DFT-PBEsol gives Al1 La2 O6 Sc1 in R3̄ (remark: doubtful) a harmonic mean of the directional hole effective masses of 0.996 mₑ.
DFT-PBEsol predicts that ordered ScAl₀.₅In₀.₅O₃ in R3 has a harmonic mean of the directional hole effective masses of 1.601 mₑ, a Hill shear modulus of 81.58 GPa, an E_Hill of 214.1 GPa, a highest zone-center phonon frequency of the computed cell of 644.4 1/cm, an alloy formation enthalpy from the R3c parent compounds ScInO₃ and ScAlO₃ of 23.80 meV per atom and a Voigt-Reuss-Hill Poisson ratio ν_VRH of 0.312.
PBE+D3(BJ) predicts that a freestanding sheet of Br3 In1 in C2/m (1-layer-thick film) (remark: doubtful) has a harmonic mean of the directional hole effective masses of 0.957 mₑ.
WC gives ilmenite-type MgSnO3 in R-3 a harmonic mean of the directional hole effective masses of 1.853 mₑ.
DFT-PBEsol gives a sheet of W2SeTe3 in C2/m (2 layers) a harmonic mean of the directional hole effective masses of 0.409 mₑ.
PW91 gives a freestanding sheet of As1 B1 in P3m1 (thickness of 4 layers) (remark: doubtful) a harmonic mean of the directional hole effective masses of 0.581 mₑ.
DFT-PBEsol gives Na4 O8 S1 Se1 in F222 (remark: doubtful) a harmonic mean of the directional hole effective masses of 5.077 mₑ.
vdW-DF-cx predicts that ordered Mg₀.₄Cd₀.₄Hg₀.₂Te₀.₆Se₀.₄ in C2 has a harmonic mean of the directional hole effective masses of 0.251 mₑ.
revPBE+D3(BJ) predicts that As2Se3 in C2/m has a harmonic mean of the directional hole effective masses of 0.260 mₑ.
SCAN predicts that Ca3 O14 Sn1 Ta4 in R3̄m has a harmonic mean of the directional hole effective masses of 2.640 mₑ.
DFT-PBEsol predicts that Ba3 Nb1 O9 Sr1 Ta1 in P3m1 has a harmonic mean of the directional hole effective masses of 1.661 mₑ and an alloy formation enthalpy from the P3̄m1 parent compounds Ba₃SrNb₂O₉ and Ba₃SrTa₂O₉ of -0.189 meV per atom.
DFT-PBEsol gives Ba4 Cd1 O6 Sr1 in Pmmm (remark: doubtful) a harmonic mean of the directional hole effective masses of 0.948 mₑ.
BLYP predicts that In1 N7 Sc5 Y1 in Cm has a harmonic mean of the directional hole effective masses of 0.497 mₑ.
DFT-PBE predicts that ordered Sn₀.₂₅Si₀.₇₅O₂ in Immm has a harmonic mean of the directional hole effective masses of 1.397 mₑ.
DFT-PBEsol gives ordered Ge₀.₅Sn₁.₅SiN₄ in Pm (remark: doubtful) a harmonic mean of the directional hole effective masses of 8.836 mₑ.
DFT-PBEsol predicts that BaPb3S2O10 in Cm has a harmonic mean of the directional hole effective masses of 2.486 mₑ.
DFT (LDA) gives Ca2 Ge1 N4 Ti1 in I4̄ a harmonic mean of the directional hole effective masses of 1.917 mₑ and an alloy formation enthalpy from the I4̄2d parent compounds CaGeN₂ and CaTiN₂ of 39.16 meV per atom.
DFT-PBE predicts that Al6PAs2Sb3 in Pm has a harmonic mean of the directional hole effective masses of 0.301 mₑ.
DFT (r2SCAN) predicts that CuAg3O2 in R-3m has a harmonic mean of the directional hole effective masses of 0.506 mₑ, a highest zone-center phonon frequency of the computed cell of 650.9 1/cm and an alloy formation enthalpy from the Pn3̄m parent compounds Cu₂O and Ag₂O of -25.54 meV per atom.
revTPSS gives ordered Sc₀.₅Al₀.₅N in P4̄m2 a harmonic mean of the directional hole effective masses of 1.904 mₑ and an alloy formation enthalpy from the F4̄3m parent compounds AlN and ScN of 117.3 meV per atom.
DFT-PBEsol predicts that a freestanding sheet of Bi2 S1 Te2 in R3m (1-layer-thick film) has a harmonic mean of the directional hole effective masses of 0.645 mₑ.
DFT-PBEsol predicts that ordered Sn₀.₀₆₂₅Ge₀.₃₁₂₅Si₀.₆₂₅ in P1 has a harmonic mean of the directional hole effective masses of 0.155 mₑ and an alloy formation enthalpy from the Cm parent compounds Sn₃Si₅ and Ge₃Si₅ of 10.49 meV per atom.
DFT (r2SCAN) predicts that Cd6S5Se in P1 has a harmonic mean of the directional hole effective masses of 0.409 mₑ.
PBE+D3(BJ) gives Ga2Al4P3Sb3 in Pm a harmonic mean of the directional hole effective masses of 0.199 mₑ.